We ran HSE06 on a nitrogen interstitial (N(i)) in monoclinic boron carbide [No. 8] (remark: a lower state may be missing; this method missed its lab check on levels) and found that its zero phonon line (electron capture at charge 0) is 2.65 eV, its relaxation energy (electron capture at charge 0) is 0.22 eV, its mean phonon energy (electron capture at charge 0) is 112 meV, its lower bound on the Huang Rhys factor (electron capture at charge 0) is 2.0, its classical barrier to nonradiative capture (electron capture at charge 0) is 6.74 eV and its emission peak if radiative (electron capture at charge 0) is 2.43 eV. We ran ωB97X-D3(BJ) on gaseous RuMeF2⁻ (triplet, anion of: difluoro(methyl)ruthenium) and found that its Hirshfeld charge on the Ru atom is 0.14 e, its Hirshfeld charge on the methyl ligand is -0.30 e, its Hirshfeld charge on each F atom is -0.42 e, its Hirshfeld spin population on the Ru atom is 1.79, its Hirshfeld spin population on the methyl ligand is 0.01 and its Hirshfeld spin population on each F atom is 0.10. When a single iodine atom substituted into the rhodium lattice 4.3 Å beneath the (111) face is calculated with BEEF-vdW on rescaled rev-vdW-DF2 geometries (remark: the same calculation in rev-vdW-DF2 missed its lab check on pure metals), the substitution energy (I taken from gaseous HI minus ½ H2, Rh returned to solid Rh) is 2.26 eV. When gaseous AlF3(thf)⁻ (doublet, rearranged, anion of: trifluoro(tetrahydrofuran)aluminium) is calculated with ωB97X-D3(BJ), the Hirshfeld charge on the Al atom is 0.54 e, the Hirshfeld charge on each F atom is -0.38 e, the Hirshfeld spin population on the Al atom is 0.01 and the Hirshfeld spin population on each F atom is 0.00. When fcc aluminum bicrystal with a Σ3 [1-10] asymmetric tilt boundary joining (771) and (113) planes is calculated with r2SCAN (remark: not checked against measurements), the work of separation is 1.88 J/m². We ran optB88-vdW//rev-vdW-DF2 on the reaction HN(CH3)2* → N(CH3)2* + H* on Si-terminated ZrSi2(021) (axes c < a < b) (remark: the same calculation in rev-vdW-DF2 missed its lab check) and found that its activation barrier from the adsorbed reactant is 0.78 eV and its energy of the transition state relative to the gas-phase reactant is -0.27 eV. When substitutional defect (CH)_Se in an unsupported 2H-WSe2 monolayer is calculated with HSE06 (remark: depends on the cell's size; not checked against measurements), the formation energy when neutral (from graphite, H2 gas and solid Se) is 2.27 eV. When polar orthorhombic (Pca21) ZrO2 with Al on 6.25% of the cation sites and compensating vacancies on 1.56% of the O sites (clamped to the polar phase's (001) plane at +2% biaxial strain, in its own lowest orientation, one quasi-random Zr30Al2O63 cell) is calculated with PBEsol (remark: not checked against measurements; the polar phase is strongly distorted), the energy relative to the polar Pca21 film is -10.1 meV per formula unit. When a Pca2_1 ZrO2 (111) slab in vacuum (5 cation layers) (polar c axis, 1 × (3 O → 2 N) per 46 Å² cell on each surface) is calculated with LDA on r2SCAN+rVV10 geometries (remark: not checked against measurements), the energy of the crystal that it was cut from relative to the bulk monoclinic (P21/c) phase is 40.1 meV per cation. When Hg on Si's site in α-quartz SiO2 [P3221] (net spin 0 μB at charge 0 and 1 μB at charge -1, in a metastable form at charge 0) is calculated with HSE06 (remark: a lower electronic state was found; such energies were too low in their lab check), the vertical emission energy if radiative (electron capture at charge 0) is 4.09 eV, the vertical photoionization energy (electron release from charge -1) is 6.54 eV, the vertical emission energy if radiative (hole capture at charge -1) is 1.28 eV and the vertical photoionization energy (hole release from charge 0) is 3.73 eV. We ran transition-state theory on optB88-vdW//r2SCAN+rVV10 on bis(ethylcyclopentadienyl)ruthenium adsorbed on a full inhibitor layer of aniline (bound by aniline + OH* → C6H6N* + H2O; 3.9 per nm²) on non-crystalline Ta2O5 with 4.7 surface OH groups per square nanometer (surface cell area 1.27 nm²) (remark: not checked against measurements; one patch of a glass that a learned potential made; the slab has a lower form; with estimated vibrations) and found that its Arrhenius activation energy of molecular desorption (250 °C) is 0.86 eV, its log10 of the rate constant of molecular desorption in s⁻¹ (150 °C) is 8.0, its log10 of the rate constant of molecular desorption in s⁻¹ (250 °C) is 10.0 and its log10 of the rate constant of molecular desorption in s⁻¹ (350 °C) is 11.3. We ran HSE06 on r2SCAN geometries on an O atom (bonded to 1 In and 2 Ga; 3.07 Å from the defect) at an O vacancy (charge +2; the missing O was bonded to 3 In and 1 Ga; nearest metals In at 2.1 Å, Ga at 2.3 Å, In at 2.5 Å, In at 3.0 Å and Ga at 3.3 Å) in amorphous form of InGaZnO4 (remark: such values missed their lab check; a learned potential made the glass; includes a lasting rearrangement of the glass) and found that its quadrupole coupling C_Q of ¹⁷O is 5.21 MHz. We ran ωB97X-D3(BJ) on gaseous SnCl4⁻ (doublet, anion of: tin tetrachloride) and found that its shortest Sn-Cl distance (center to ligand) is 2.383 Å, its longest Sn-Cl distance (center to ligand) is 2.497 Å, its smallest Cl-Sn-Cl angle is 100 degrees and its largest Cl-Sn-Cl angle is 149 degrees. When gas-phase P–S bond cleavage in PS⁻ yielding P⁻ + S is calculated with ωB97M-V//ωB97X-D3(BJ) (remark: not checked against measurements), the dissociation energy at 0 K is 5.31 eV. When the reaction aniline → C6H6N* + H* (by C-H scission) on clean (110)-oriented RuO2 surface (surface cell area 1.18 nm²) is calculated with RPBE//r2SCAN+rVV10 (remark: not checked against measurements; its electronic state is in doubt; r2SCAN+rVV10's magnetism here may be an artefact), the reaction energy (from the separated reactants to the adsorbed products) is -0.74 eV. We ran r2SCAN on the Σ17 (530) symmetric tilt CSL boundary about the [001] axis in fcc Ir and found that its radius of the largest interstitial hole, to the nearest nucleus is 2.20 Å.